Calculated properties

Calculations on an intermediate of the gas-phase ligand exchange Cu(dmap)2 + AlH(CH3)2 → CuH(dmap) + Al(dmap)(CH3)2 (doublet, with both the old and the new bonds; dmap: 1-dimethylamino-2-propoxide) with ωB97M-V//ωB97X-D3(BJ) (remark: not checked against measurements) yield a ΔH_298 with respect to the isolated reactants of -175.9 kJ/mol. Calculations on the reactant adduct in the vapor-phase ligand-exchange step ScCl3 + BBr3 → ScBrCl2 + BBr2Cl (S = 0) with r²SCAN-D4//ωB97X-D3(BJ) (remark: not checked against measurements) yield a ΔH_298 with respect to the isolated reactants of -53.9 kJ/mol.